First-principles data

[GLLB-SC] alpha-NaS [P-62m], +2% biaxial strain parallel to (0001): calculated bandgap energy = 2.25 eV
[MACE-MPA-0 (machine-learned potential)] Sc3Ta2N3O4 [I-4m2] (remark: without LO-TO splitting): highest phonon wavenumber at q = 0 (without LO–TO splitting) = 824 cm^-1
[PET-OMAD-S (machine-learned potential)] AlBN2 [P3m1]: V/N = 8.2 A^3/atom
[LDA] SnMoO5 [P2_1/m], +1.6% biaxial strain parallel to (001) (remark: doubtful): directional harmonic mean hole mass ⟨1/mh*⟩⁻¹ = 3.349 m_0
[PW91] Y2InGaO6 [R3]: calculated bandgap energy = 3.43 eV
[EAM (force field)] FeCoPtNi [Pmmm], +1.5% biaxial strain parallel to (001): V/N = 11.8 A^3/atom
[r²SCAN+D4] InBiSb4Se6Te3, sheet, +4.8% biaxial strain in its plane (remark: doubtful): CBM depth below vacuum = 5.00 eV
[PET-OMat-S (machine-learned potential)] InAl5P6 [Cm]: elastic Debye temperature θD = 470.1 K
[PBEsol] ordered Ru2Ge0.5Si0.5 [P-6m2]: net spin moment = 0.19 Bohr magnetons per atom
[PET-OMAD-S (machine-learned potential)] Cd2Zn6SeS5Te2 [Cmm2], +2% biaxial strain parallel to (001): V/N = 23.3 A^3/atom
[r²SCAN] TaNbO5 [Pmn21], +3% uniaxial strain along [001], other dimensions held: strain energy Es = 12.10 meV per atom, applied uniaxial stress (σ > 0 for tension) = 9.453 GPa
[PBEsol] L11 PtCu [R-3m]: V/N = 13.4 A^3/atom
[MS2] NaCl-type CuO: near-Fermi-level density of states (DOS, window half-width ≈ 0.2 eV) = 0.746 states/eV per atom, avg. Fermi velocity vF = 4.610 10⁵ m/s
[rev-vdW-DF2] TaW2MoS8 [Pmm2], -3% axial strain in the [100] direction: V/N = 17.8 A^3/atom
[PBE] rock-salt SnAs [Fm-3m] (remark: doubtful): near-Fermi-level density of states (DOS, window half-width ≈ 0.2 eV) = 0.346 states/eV per atom
[RPBE] ZnS [P3m1], -1.2% axial strain in the [0001] direction: directional harmonic mean hole mass ⟨1/mh*⟩⁻¹ = 0.438 m_0 [expt.: unstrained ZnS (phase not stated): hole mass 0.57 m_e (average weighted mass)]
[PBE+D3(BJ)] Ga4SeS3 [P3m1], +3.6% biaxial strain in the (0001) plane, other dimensions held: calculated minimum vertical band gap = 0.675 eV
[SevenNet-l3i5 (machine-learned potential)] ordered Sn0.2Si0.8C [P3m1], +0.75% biaxial strain parallel to (0001): V/N = 11.7 A^3/atom
[PBEsol] InGa2Bi3 [P3m1], -1.6% biaxial strain parallel to (0001): a-axis length = 4.488 Å, c-axis length = 11.39 Å, density = 7.369 g/cc, average nearest-neighbour interatomic distance = 2.760 Å, distance from bismuth to the closest atom in its first coordination shell = 2.735 Å, d_max from Bi to its first coordination shell = 2.895 Å
[r²SCAN] Ga3AsSb2 [I-4m2]: V/N = 26.7 A^3/atom
[PBEsol] AlGa2N3 [Cmc2_1]: static relative permittivity = 9.7
[vdW-DF-cx] ordered MnSe0.25Te0.75 [P4mm], in the unit cell of Fe4SeTe3: net spin moment = 0.75 Bohr magnetons per atom
[PET-OMAD-S (machine-learned potential)] HfSnS2Se2, 2D sheet, uniaxially strained in-plane by +2%, normal to a shortest lattice vector, remaining dimensions unchanged: strain energy Es = 2.871 meV per atom, uniaxial stress (tension positive) = 1.115 N/m
[PBE+D3(BJ)] V2WMoS8 [P-6m2]: V/N = 16.9 A^3/atom
[PET-OMat-S (machine-learned potential)] In3GaAl2N6 [P3m1]: E_f = -0.45 eV/atom
[LDA] ZnAl [R-3m], +1% biaxial strain parallel to (0001): V/N = 14.9 A^3/atom
[PBEsol] YNbCoAu [Amm2], +0.75% axial strain in the [001] direction: V/N = 18.2 A^3/atom
[MACE-MPA-0 (machine-learned potential)] NbWAl10 [P312]: lowest zone-center optical phonon frequency (negative if imaginary) = 112.7 cm^-1
[rev-vdW-DF2] AsAl3B2N6 [P3m1]: E_f = -0.75 eV/atom
[GFN1-xTB (tight binding)] Mo4S4Se3Te [P3m1] (remark: doubtful: it relaxed to a cell whose proportions differ from the given one's by over 8%): C13 = 13.32 GPa, C33 = 94.39 GPa, C44 = 9.23 GPa
[r²SCAN] rock salt RbBr [Fm-3m], -1% biaxial strain parallel to (001): conduction-band effective mass = 0.37 m_0
[PBEsol] ScAs2AlO6 [R3], at a pressure of 7.5 GPa: V/N = 11.7 A^3/atom